First-principles data

compound & system & theory & remark & binding energy E$_b$ of the hafnium 4f7/2 level with respect to the vacuum level of the surface without adsorbates (calibrated to one measured line) [eV] \\
\hline
hydroxylated m-HfO$_2$($\bar{1}$11) with terminal and bridging OH coverages of 2.3 and 2.3 nm⁻² & surface Hf atom (bonded to 6 O, and to Co of the adsorbate; 1.6 Å below the adsorbate-free surface's top heavy atom) beside intact adsorbed CoCp(CO)2, coverage 0.76 per nm² & HSE06 ΔSCF on r2SCAN+rVV10 geometries & its lab check passed, but had no case like this; its calibration, in a metal, may not carry over; a bond of the surface opens; less sure, as electrons probably drifted into a level that the hole pulls down; less sure for a transition metal in a compound & 21.40 \\